First-principles data

r²SCAN+D4 predicts that NaH3N3C3O3Cl (#160) (-2.25% (0001) biaxial strain, out-of-plane dimension fixed) (remark: without LO-TO splitting) has a highest zone-center phonon frequency of 3278 cm-1.

EAM (force field) predicts that the Ta-W compound TaW5 (#65) (remark: without LO-TO splitting) has a highest zone-center phonon frequency of 226 cm-1.

DFT (LDA) predicts that CuIn2 (Fm-3m) (remark: without LO-TO splitting) has a highest zone-center phonon frequency of 166 cm-1.

PET-OMAD-S+D3(BJ) (machine-learned potential) gives ordered Al0.4In0.2Ga0.4As (#8) (remark: without LO-TO splitting) a highest zone-center phonon frequency of 362 cm-1.

MACE-MPA-0 (machine-learned potential) gives ordered Hf0.5Zr0.5Li (#99) (remark: without LO-TO splitting) a highest zone-center phonon frequency of 304 cm-1.

r²SCAN+D3(BJ) predicts that the bismuth rhodium iodide BiRhI6 (#5) ([100] axis strained uniaxially by -1.5%) (remark: without LO-TO splitting) has a highest zone-center phonon frequency of 200 cm-1.

PET-OMAD-S+D3(BJ) (machine-learned potential) gives ordered HgSe0.4Te0.6 (#160) (remark: without LO-TO splitting) a highest zone-center phonon frequency of 178 cm-1.

PET-OMat-S (machine-learned potential) predicts that the V-Au compound V8Au (#139) (biaxial ε∥ = -1%, (001) plane) (remark: without LO-TO splitting) has a highest zone-center phonon frequency of 324 cm-1.